Simulation summary

Crystal & Space group & Theory & Result \\
\hline
Ca$_2$LaAu$_2$ & Pmmn & DFT (r2SCAN) & colour CIELAB (L*) 85; colour CIELAB (a*) -5; colour CIELAB (b*) 15; colour CIELAB (C*) 16 \\
GdScS$_2$I$_2$ & Pmm2 & r2SCAN+rVV10 shifted to the HSE06 gap & refractive index at long wavelengths 2.27; electronic permittivity 5.15; refractive index at 589 nm 2.42; birefringence at long wavelengths 0.114; birefringence at 589 nm 0.156; Abbe number 10 \\
Gd$_2$C$_3$ & I$\bar{4}$3d & DFT (r2SCAN) & formation energy -0.34 eV per atom \\
CsTlPuO$_4$ & Imma & DFT (r2SCAN) & electron density of states mass 9.3 m_e; effective density of conduction states at 300 K 7.1e+20 per cm³; distance to the next conduction band of its spin 0.00 eV; hole mass 4.8 m_e; hole density of states mass 9.6 m_e; effective density of valence states at 300 K 7.4e+20 per cm³ \\